Simulation summary

When the step along [1-12] on the (110) surface of Cu in Fm-3m (unreconstructed, one layer high) is calculated with PBEsol (remark: not checked against measurements; not resolved from the numerical error), the step-step interaction coefficient A (energy per unit length A/w², terrace width w) is 2 meV Å.